Calculated properties

According to transition-state theory on optB88-vdW//r2SCAN+rVV10, HfCl4 adsorbed on a full inhibitor layer of (dimethylamino)dimethyl(3,3,3-trifluoropropyl)silane (bound by SiMe2(C2H4CF3)(NMe2) + H* → SiC5H10F3* + C2H7N; 2.1 per nm²) on amorphous SiO2 with 4.1 OH per nm² (1.45 nm² cell) (remark: not checked against measurements; one patch of a glass that a learned potential made; the slab has a lower form; with estimated vibrations) has a Arrhenius activation energy of molecular desorption (250 °C) of 0.73 eV, a log10 of the rate constant of molecular desorption in s⁻¹ (150 °C) of 8.6, a log10 of the rate constant of molecular desorption in s⁻¹ (250 °C) of 10.3 and a log10 of the rate constant of molecular desorption in s⁻¹ (350 °C) of 11.4.
At the transition-state theory on HSE06-D3(BJ)//r2SCAN+rVV10 level, tetrakis(tert-butoxo)hafnium adsorbed on m-HfO2(-111) with surface chlorine in both bridging (6.9 nm⁻²) and terminal (2.3 nm⁻²) positions (simulation cell cross-section 1.31 nm²) (remark: not checked against measurements; includes the strain of a crowded layer) shows a Arrhenius activation energy of molecular desorption (250 °C) of 1.10 eV, a log10 of the rate constant of molecular desorption in s⁻¹ (150 °C) of 6.1, a log10 of the rate constant of molecular desorption in s⁻¹ (250 °C) of 8.6, a log10 of the rate constant of molecular desorption in s⁻¹ (350 °C) of 10.3 and a log10 of the rate constant of molecular desorption in s⁻¹ (450 °C) of 11.5.
At the transition-state theory on r2SCAN+rVV10 level, (cyclopentadienyl)tris(dimethylamido)zirconium adsorbed on a full inhibitor layer of (dimethylamino)trimethylsilane (bound by SiMe3(NMe2) → SiC5H14N* + ½ H2; 2.0 per nm²) on clean (110) surface of tungsten (simulation cell cross-section 1.48 nm²) (remark: not checked against measurements; with estimated vibrations) shows a Arrhenius activation energy of molecular desorption (250 °C) of 0.66 eV, a log10 of the prefactor of molecular desorption in s⁻¹ (250 °C) of 19.0, a log10 of the rate constant of molecular desorption in s⁻¹ (150 °C) of 11.2 and a log10 of the rate constant of molecular desorption in s⁻¹ (250 °C) of 12.7.
According to transition-state theory on rev-vdW-DF2//r2SCAN+rVV10, tris(acetylacetonato)rhodium adsorbed on bare TiN(100) (1.78 nm² cell) (remark: not checked against measurements; crowded by its periodic images; the adsorbed molecule has a nearly broken bond) has a Arrhenius activation energy of molecular desorption (250 °C) of 3.69 eV, a log10 of the rate constant of molecular desorption in s⁻¹ (150 °C) of -24.6, a log10 of the rate constant of molecular desorption in s⁻¹ (250 °C) of -16.1, a log10 of the rate constant of molecular desorption in s⁻¹ (350 °C) of -10.5 and a log10 of the rate constant of molecular desorption in s⁻¹ (450 °C) of -6.4.
According to transition-state theory on r2SCAN+rVV10, bis(cyclopentadienyl)nickel adsorbed on a full inhibitor layer of aniline (bound by aniline → C6H6N* + ½ H2; 1.9 per nm²), less one molecule per cell, on bare Ru(0001) (1.57 nm² cell) (remark: not checked against measurements; with estimated vibrations) has a Arrhenius activation energy of molecular desorption (250 °C) of 3.47 eV, a log10 of the prefactor of molecular desorption in s⁻¹ (250 °C) of 19.5, a log10 of the rate constant of molecular desorption in s⁻¹ (150 °C) of -21.8, a log10 of the rate constant of molecular desorption in s⁻¹ (250 °C) of -13.9 and a log10 of the rate constant of molecular desorption in s⁻¹ (350 °C) of -8.5.